Calculated properties

At the r²SCAN level, LiNi₅ [Cmmm, #65] shows a density of 7.882 g/cm³, a mean distance to the nearest neighbour of 2.442 Å, a lattice constant a of 3.489 Å, a lattice constant b of 10.47 Å, a lattice constant c of 3.465 Å and a shortest distance from Ni to another atom of 2.434 Å. At the HSE06+D3 level, Hf₃Br₂Cl₄ [P3m1, #156] shows a density of 6.894 g/cm³, a mean distance to the nearest neighbour of 2.607 Å, a lattice constant a of 3.355 Å and a mean distance from the Hf site to its 6 nearest neighbours of 2.607 Å. At the r²SCAN level, Sc6PtAl2 [P-62m] shows a density of 4.426 g/cm³, a mean distance to the nearest neighbour of 2.887 Å, a lattice constant a of 8.028 Å, a lattice constant c of 3.488 Å and a mean distance from the Sc site to its first shell of neighbours of 3.202 Å. According to r2SCAN+rVV10, ordered GeSe₀.₅Te₀.₅ [Cm, #8] has a density of 5.407 g/cm³, a mean distance to the nearest neighbour of 2.639 Å, a lattice constant a of 13.56 Å, a lattice constant b of 7.830 Å, a lattice constant c of 9.307 Å and a β of the conventional cell of 119.0 °. According to r²SCAN, Mg₂Ni₈ZnAu [P4̄m2, #115] has a density of 8.707 g/cm³, a mean distance to the nearest neighbour of 2.473 Å, a lattice constant a of 4.722 Å, a lattice constant c of 6.675 Å and a mean distance from the Mg site to its 16 nearest neighbours of 2.800 Å. According to GGA-PBEsol, Pb3Zn2S4Se [R3m] has a density of 7.221 g/cm³, a mean distance to the nearest neighbour of 2.702 Å, a lattice constant a of 3.915 Å, a lattice constant c of 49.87 Å and a mean distance from the Zn site to its 6 nearest neighbours of 2.643 Å. According to HSE, K3TaSeTe3 [Cmc21] (Cm order with 39% unlike pairs) has a density of 4.066 g/cm³, a mean distance to the nearest neighbour of 2.852 Å, a lattice constant a of 12.87 Å, a lattice constant b of 11.16 Å and a lattice constant c of 8.643 Å. At the GGA-PBEsol level, AgInAl₂Te₄ [I4̄, #82] shows a density of 5.557 g/cm³, a mean distance to the nearest neighbour of 2.721 Å, a lattice constant a of 7.334 Å, a lattice constant c of 8.745 Å and a mean distance from the In site to its 4 nearest neighbours of 3.239 Å.